Computed values

crystal, space group, system, theory, remark, result
Sr2HfO4, #55, -, r2SCAN, -, atomic volume 14.8 Å3/atom
Zn3BeTe4, I-42m, temperature: 300, r2SCAN+rVV10, -, "max. principal κ_L (300 K, BTE, r2SCAN) 16.18 W/mK; isotope-pure κ_ph at room temperature, averaged over directions (BTE, r2SCAN) 16.52 W/mK; fractional four-phonon contribution to the inverse lifetime of heat-carrying phonons at room temperature from Boltzmann transport theory at the r2SCAN level 14.0 %; phonon MFP at 50% of cumulative κ_L at room temperature from the Boltzmann transport equation with r2SCAN 342.2 nm; r2SCAN phonon thermal conductivity in the a direction at room temperature from Boltzmann transport theory 16.18 W/mK; b-axis lattice thermal conductivity at room temperature from the Boltzmann transport equation with r2SCAN 16.18 W/mK"
Gd3As2Te, #12, -, r2SCAN, -, rigidity modulus 47 GPa; modulus of elasticity 116 GPa
SrZn2As2, #164, -, "a model fitted to full electron-phonon transport (PBEsol, on bands fitted to HSE06's)", -, "n-type PF_max (averaged over directions, model fitted to full electron-phonon matrix elements) 19 μW/(cm K²)"
YIn3S6, #11, -, HSE06+D3, -, atomic volume 20.7 Å3/atom
Ga2Te2Se, Cc, temperature: 300, r2SCAN+rVV10, -, lattice thermal conductivity κ_L in the c direction at room temperature from the phonon BTE with the r2SCAN functional 3.84 W/mK
Mg2SnGeN4, Pc, -, TASK, -, calculated electronic band gap 3.05 eV
murdochite-type Ni6MnO8, Fm-3m, -, r2SCAN, the magnetic order is undecided, maximum local magnetic moment 2.55 Bohr magnetons; net magnetization 0.25 T; FM stabilisation energy against the most favourable competing order -144 meV per magnetic atom
ordered Mg0.5Zn0.5Te0.5Se0.5, #160, temperature: 300, "Boltzmann equation in PET-MAD, on a structure that the potential relaxed and DFT didn't", -, "MLIP-BTE fraction of phonon thermal conductivity arising from intermode tunneling at room temperature 0.89 %; relative contribution of four-phonon processes to the scattering of heat-carrying modes at room temperature, from the Boltzmann transport equation with a machine-learned potential 16.2 %; mean free path above which phonons carry half of the heat at room temperature (Boltzmann transport, machine-learned potential) 65.4 nm; a-axis lattice thermal conductivity at room temperature (BTE, machine-learned potential) 7.94 W/mK; κ_lat along the b axis at room temperature from the phonon Boltzmann equation with a machine-learned potential 7.94 W/mK; lattice thermal conductivity κ_L in the c direction at room temperature from the phonon BTE with a machine learning interatomic potential 8.12 W/mK"
Al2Te2Se, #9, -, "derived from AMSET without the carriers' screening of phonons (r2SCAN's bands fitted to HSE06's, with spin-orbit coupling), and from the phonons' Boltzmann equation (r2SCAN+rVV10)", -, peak p-type ZT at 600 K with the lattice thermal conductivity scaled from 300 K 0.146
LiTaTeO6, R3, -, r2SCAN, -, magnetization M 0.00 μB per atom
SrWN3, #1, -, r2SCAN, -, density 7.25 g/cm^3; decomposition energy ΔE_d (compound minus competing phases) 52 meV atom⁻¹; atomization energy per atom 5.64 eV/atom
Tl3NbSe4, #217, -, r2SCAN+rVV10, -, atomic volume 30.3 Å3/atom
Cu2BeGeS4, #121, -, HSE06, -, calculated electronic band gap 1.53 eV
ScPdGa, #62, (210) surface, r2SCAN, -, work function φ 3.83 eV
TiRuO4, #65, -, r2SCAN, -, spectrally averaged (400–700 nm) volume-normalised absorption of a small nanosphere in water 9.4 μm² per μm³